## Mo(110) with a (2×1) half-layer of O in threefold hollows, band of the bend of OH bonded to three Mo (mixed with the Mo-O stretch of OH bonded to three Mo; the lower in wavenumber of 2 such; one mode per cell) at the reacting site after the step H2O → OH* + H* (H2O dissociates at a bond to H), 1.1 nm² supercell
r2SCAN+rVV10 results
remark: not checked against measurements; the product may have lower forms
surface-normal component of the infrared intensity per cell: 4.9 km/mol